Simulation summary

- a-SiO2 slab with 4.1 surface OH per nm², bis(1-dimethylamino-2-propoxo)copper adsorbed on a full inhibitor layer of (dimethylamino)trimethylsilane (bound by SiMe3(NMe2) + H* → SiC3H9* + C2H7N; 2.8 per nm²), less one molecule per cell,, 1.45 nm² cell: r2SCAN+rVV10 (remark: one patch of a glass that a learned potential made; the slab has a lower form) minimum O(molecule)–H(surface) distance 1.41 angstrom, z-position of the precursor Cu relative to the top heavy atom of the undisturbed layer 1.0 angstrom, Bader charge of the adsorbate 0.10 e